With DFT-PBE, we obtain for orthorhombic vanadium molybdenum silicide VMoSi2 (space group Pmmm) (remark: without LO-TO splitting) a top zone-centre optical mode of 406 1/cm.

Calculations on monoclinic TaCl2Br2 (space group Cm) (at p = 3 GPa) with HSE06@PBE yield a calculated energy gap of 1.70 eV.